Computed values

Calculations on TaMo intermetallic (No. 141) with TPSS (remark: doubtful: it includes the strain energy of another functional's geometry) yield a relative energy vs. Cmmm ordering of 6.381 meV atom⁻¹.

Calculations on WMo (R-3m) with PET-OMat-S (machine-learned potential) yield a relative energy vs. Cmmm ordering of -1.703 meV atom⁻¹.